DFT results

compound & symmetry & case & theory & remark & result \\
\hline
hexagonal NbWAlC & P$\bar{6}$m2 & neutral W vacancy (VW), supercell size: 32 atoms & GGA-PBE & - & DOS within ~0.4 eV of E$_F$ 0.377 states/eV per atom \\
orthorhombic MgZn$_2$Te$_3$ & Imm2 & (100)-oriented surface, 8.7-Å-thick slab & WC & doubtful: it includes the strain energy of another functional's geometry & surface formation energy 0.38 J/m² \\